Calculated properties

vdW-DF2 run on Ca5N2SeS (space group No. 8) (remark: doubtful: it includes the strain energy of another functional's geometry) finished: excess enthalpy over a mechanical mixture of C2/m Ca5N2Se2 and C2/m Ca5N2S2 = 1.899 meV per atom
vdW-DF2 run on Ca10N4Se3S (space group No. 1) (remark: doubtful: it includes the strain energy of another functional's geometry) finished: excess enthalpy over a mechanical mixture of C2/m Ca5N2Se2 and C2/m Ca5N2S2 = 1.053 meV per atom